DFT results

SCAN gives IrWO4 (iridium tungsten oxide) (#109) (remark: doubtful: it includes the strain energy of another functional's geometry) a heat of formation of -1.45 eV atom⁻¹.